Simulation summary

Task: estimate the ωB97M-V//ωB97X-D3(BJ) result for gaseous VBr3 (name: vanadium tribromide).
Answer: V 3d contribution to the orbital from which the electron is removed in vertical ionisation 70 %, Br 4p contribution to the orbital from which the electron is removed in vertical ionisation 27 % and root-mean-square orbital radius r_rms of the electron removed by vertical ionization 1.5 Å

Q: What does rev-vdW-DF2 give for the conversion of adsorbed Mo(NH₃)F₃ to adsorbed Mo(NH₂)(HF)F₂ on Mo/N-terminated β-Mo₂N(001)?
A: The length of the breaking N-H bond in the transition state is 1.41 Å, the dTS(F-H), forming bond is 1.10 Å, the magnitude of the imaginary frequency at the transition state in the rigid-slab approximation is 416 cm-1, the net charge on the adsorbate at the saddle point (Bader partitioning) is -0.89 e and the zero-point energy correction to the forward activation energy is -0.12 eV.

Q: What does scalar-relativistic CCSD(T) give for an isolated system of one neutral calcium atom and one neutral thallium atom (lowest state found, referenced to the free atoms) (remark: not checked against measurements; lacks spin-orbit coupling, which matters here)?
A: The interatomic potential at 2.8 Å is 0.017 eV.

Task: estimate the DFT-r2SCAN result for a self-supporting film (orientation (111), thickness 0.24 nm) of cubic Au in Fm-3m, No. 225 (thickness 1 ML, temperature 300 K, current direction [1-21]) (remark: not checked against measurements).
Answer: ballistic Landauer conductance per width 2.83 G₀/nm, ballistic electrical conductance divided by cross-section area 0.921 ×10¹⁵ S/m², ratio of ballistic conductance per cross-sectional area to that of the bulk 1.06 and σ/σ_bulk in the constant relaxation time approximation with τ = τ_bulk 1.28

Q: What does r2SCAN+rVV10 give for CF2 adsorbed on fluorinated bixbyite In2O3(111), with 3.4 bridging F per nm² (coverage 0.56 per nm², reacted: split into CF (on O) and F (on In), 1 C-F bond opened) (remark: not checked against measurements; electrons probably enter the slab's conduction band, so it's sensitive to the cell and method; other products may be lower)?
A: The adsorption energy of the reacted state relative to the gas-phase molecule (negative if exothermic) is -2.80 eV.

Q: What does RPBE//rev-vdW-DF2 give for the reaction Ru(acac)2(CO)2(g) + SiH3N(CH3)2(g) → RuSi(s) + 4/5 CH2CCCCH2(g) + CH3NCH2(g) + 2 CH3CHO(g) + 4 CO(g) + 17/5 H2(g) (acac: acetylacetonate) (remark: this method missed its lab check, putting depositions too far uphill)?
A: The reaction energy without zero-point or thermal corrections is 7.33 eV, the Gibbs free energy of reaction at 200 °C and 1 bar partial pressure of each gas is -0.33 eV, the Gibbs free energy of reaction at 300 °C and 1 bar partial pressure of each gas is -1.69 eV and the Gibbs free energy of reaction at 400 °C and 1 bar partial pressure of each gas is -3.06 eV.

Q: What does r2SCAN+rVV10 give for a surface Ir atom (bonded to 9 Ir, and to Br of the adsorbate; 1.2 Å below the adsorbate-free surface's top heavy atom) beside intact adsorbed HBr on (2×2)-O_fcc/Ir(111) at θ_O = 0.25 (areal coverage of 0.98 per square nanometer) (remark: at best metastable, as a reacted form is lower)?
A: The minimum Ir–Ir bond length is 2.72 Å, the length of the longest iridium–iridium bond is 2.73 Å and the surface–adsorbate Ir–Br bond length is 2.62 Å.

Q: What does r2SCAN ΔSCF on r2SCAN+rVV10 geometries give for a surface Si atom (bonded to 3 Si, and to Al of the adsorbate; 0.1 Å below the adsorbate-free surface's top heavy atom; one of 2 alike) beside reacted AlHMe2 (split into CH4Al (on Si) and CH3 (on Si)) on clean Si(100)-p(2×2) with buckled dimers (areal coverage of 0.85 per square nanometer) (remark: its lab check passed, but had no case like this; other products may be lower)?
A: The Si 2p3/2 core-electron binding energy (CEBE) from the adsorbate-free substrate's vacuum level on a scale anchored to one measured line is 104.00 eV, the Si 2p3/2 chemical shift referenced to the substrate's own Si 2p3/2 line is -0.24 eV, the initial-state Si 2p3/2 chemical shift referenced to the substrate signal is -0.16 eV and the final-state relaxation term in BE(Si 2p3/2) − BE(substrate Si 2p3/2) is -0.08 eV.

Q: What does r2SCAN+rVV10 give for HBr adsorbed on β-Si3N4(0001) with 6.0 NH2 and 6.0 NH per nm² (coverage 0.67 per nm², intact) (remark: at best metastable, as a reacted form is lower in r2SCAN+rVV10)?
A: The shortest nonbonded Br···N distance between adsorbate Br and surface N is 3.26 Å and the largest adsorption-induced change in Br-H bond length is 0.005 Å.

Q: What does HSE06 on r2SCAN geometries give for an In atom (bonded to 5 O; 3.75 Å from the defect) at an O vacancy (charge +2; the missing O was bonded to 1 In, 1 Ga and 2 Zn; nearest metals Zn at 2.3 Å, Zn at 2.3 Å, Ga at 2.9 Å, Ga at 3.2 Å and In at 3.7 Å) in amorphous In-Ga-Zn oxide (In:Ga:Zn = 4:2:3) (remark: such values missed their lab check, which had only other elements; a learned potential made the glass; includes a lasting rearrangement of the glass; the sign means little, as η is near 1)?
A: The quadrupole coupling constant C_Q of ¹¹⁵In is 154 MHz.

Task: estimate the HSE06 ΔSCF on r2SCAN+rVV10 geometries result for an S atom (bonded to H and C, and to Al of the surface) of intact adsorbed MeSH on OH-terminated amorphous Al₂O₃ (7.2 OH nm⁻²) (areal coverage of 0.90 per square nanometer) (remark: not checked against measurements; one small patch, and a learned potential made the glass; the surface is metastable, as it has a lower form).
Answer: core-level S 2p3/2 binding-energy shift (relative to S bonded to H and C in gaseous MeSH) 0.20 eV

Q: What does transition-state theory on optB88-vdW//r2SCAN+rVV10 give for the reaction Hf(NMe2)4 → Hf(NMe2)3* + NMe2* (Hf(NMe2)4 = tetrakis(dimethylamido)hafnium) at a full inhibitor layer of aniline (bound by aniline → C6H6N* + ½ H2; 2.6 per nm²) on bare Mo(110) (1.54 nm² cell, gas at 10 Pa) (remark: not checked against measurements; from a constrained structure, not a true saddle; with estimated vibrations)?
A: The log10(k/s⁻¹) from the adsorbed state at 250 °C is -21.5.

Task: estimate the ωB97M-V//ωB97X-D3(BJ) result for the gas-phase dissociative electron attachment e⁻ + RuCpEt → RuEt⁻ + Cp (remark: not checked against measurements; spin-contaminated).
Answer: thermodynamic energy threshold E_thr at 0 K 3.54 eV

Task: estimate the rev-vdW-DF2 result for the dissociation step *CHCHCHC → *CHCHC + *CH on the (10-11) facet of Ru.
Answer: C–C separation in the transition state of the bond undergoing scission 1.90 Å, magnitude of the imaginary frequency at the transition state in the rigid-slab approximation 439 cm-1, net charge on the adsorbate at the saddle point (Bader partitioning) -1.13 e and zero-point energy correction to the forward activation energy -0.05 eV

Task: estimate the r2SCAN with spin–orbit coupling + Boltzmann transport with a constant relaxation time result for cubic intermetallic Li₂CuSn in F-43m, No. 216 (after r2SCAN structural relaxation) (remark: the same calculation in r2SCAN missed its lab check on Hall coefficients for a constant mean free path).
Answer: ordinary Hall coefficient for ωcτ ≪ 1 at 295 K (RH < 0 for electrons) 1.79 ×10⁻¹⁰ m³/C

Q: What does DFT-HSE06 give for missing O atom with 2 Cl atoms added, near the boundary of amorphous SiO₂ on amorphous InGaZnO₄ (0.8 Å into the a-InGaZnO₄ from interface 1) (remark: one site in one model)?
A: The total spin magnetization in charge state +1 is 1 μ_B and the max. Hirshfeld spin per atom (Cl, q = +1) is 0.80 μ_B.

Q: What does B2GP-PLYP-D3(BJ)//ωB97X-D3(BJ) give for the process e⁻ + Si(SiH₃)Cl₃ → SiCl₃⁻ + SiH₃ (DEA, gas phase) (remark: not checked against measurements)?
A: The thermodynamic energy threshold E_thr at 0 K is 0.44 eV.

Task: estimate the transition-state theory on optB88-vdW//r2SCAN+rVV10 result for the reaction [C4H10O3P]* + MoCl5 → Cl* + [C4H10O3P]MoCl4* at a full inhibitor layer of butylphosphonic acid (bound by BuPO3H2 → PC4H10O3* + ½ H2; 5.4 per nm²), less one molecule per cell, on clean Cu(111) (in-plane cell area 1.48 nm², pressure of the gas 10 Pa) (remark: not checked against measurements; each molecule is taken to wait as the bound ion; from a constrained structure, not a true saddle; the adsorbed precursor is ionized, so this holds only at about one per cell; the product can fall back, so it assumes a further step that takes 1 s; the reference layer relaxed to a lower form; the top may be a constrained point on the way into the layer; with estimated vibrations).
Answer: log10 of the site-normalised net rate (s⁻¹) at 250 °C, parallel reactions not considered -11.7, log10 of the site-normalised net rate (s⁻¹) at 400 °C, parallel reactions not considered -12.1 and log10 of the site-normalised net rate (s⁻¹) at 550 °C, parallel reactions not considered -12.3

Q: What does DFT-r2SCAN give for an O atom (bonded to 2 In, 1 Ga and 1 Zn; 2.34 Å from the defect) at an O vacancy holding one H (charge +1; as H on metal; the missing O was bonded to 2 In, 1 Ga and 1 Zn; nearest metals Zn at 2.0 Å, In at 2.1 Å, Ga at 2.3 Å, In at 2.5 Å and Zn at 3.2 Å) in amorphous In-Ga-Zn-O (In:Ga:Zn = 3:1:2) (remark: such values missed their lab check; a learned potential made the glass)?
A: The ¹⁷O NMR quadrupolar coupling parameter C_Q is 2.34 MHz and the ηQ is 0.59.

Q: What does r2SCAN+rVV10 give for the reaction OH(surface) + 1/2 Cl2(g) → Cl(surface) + 1/2 O2(g) + 1/2 H2(g) on OH-terminated MgO(111) (initial bridging hydroxyl density 13.1 nm⁻²) with 9.8 OH/nm² exchanged for Cl (in-plane supercell area: 0.92 nm2) (remark: not checked against measurements; a rebuilt layer, which a real surface needn't reach; this coverage is unstable against its neighbours, or a lower structure was missed)?
A: The mean ΔE_rxn from zero up to this coverage is 1.93 eV.

Q: What does DFT-PBEsol give for wurtzite Al₀.₆₇Sc₀.₃₃N with 16.7% La on the cation sublattice ((0001)-oriented film at -2% biaxial strain, single Al₂₄Sc₁₆La₈N₄₈ special quasirandom structure) (remark: not checked against measurements)?
A: The cell length a is 3.351 Å and the lattice constant c is 5.267 Å.

Q: What does transition-state theory on r2SCAN+rVV10 give for one Ne atom on unsupported pristine monolayer WSe₂ in the 1H phase (remark: not checked against measurements; rough, by a factor of ten or more; no tunnelling)?
A: The decadic logarithm of the sheet penetration rate (s⁻¹ per opening, from free gas at 1 bar, 25 °C) is -122.7, the per-pore permeation prefactor as log₁₀(A/s⁻¹), from the free gas at 25 °C and 1 bar is 5.5, the decadic logarithm of the sheet penetration rate (s⁻¹ per opening, from free gas at 1 bar, 400 °C) is -51.0 and the per-pore permeation prefactor as log₁₀(A/s⁻¹), from the free gas at 400 °C and 1 bar is 5.8.

Q: What does DFT-r2SCAN give for interstitial H (charge 0; as H on metal; nearest metals Zn at 1.7 Å, Zn at 1.8 Å, In at 2.4 Å, Zn at 3.2 Å and In at 3.3 Å) in amorphous In-Zn mixed oxide with a molar In-to-Zn ratio of 1:1 (remark: not checked against measurements; a learned potential made the glass; the structure isn't a minimum in HSE06; this form is never the stable one in HSE06)?
A: The standard deviation of the complete electron paramagnetic resonance line shape from hyperfine coupling to indium, gallium and hydrogen nuclei is 12.9 mT, the root-mean-square width of the entire electron spin resonance spectrum arising from indium, gallium and hydrogen hyperfine interactions (neglecting the nucleus that broadens it most) is 9.9 mT and the unpaired-spin participation ratio relative to the cell size (about 160 atoms) is 0.064.

Q: What does dielectric-dependent range-separated hybrid r2SCAN give for an adatom of Se on free-standing monolayer 2H-WS2 (remark: a charge is only barely stable; such values missed their lab check)?
A: The E(0/-) - E_VBM is 2.92 eV, the E_CBM - E(0/-) is 0.00 eV and the ε(0/-1) vs. vacuum is -3.51 eV.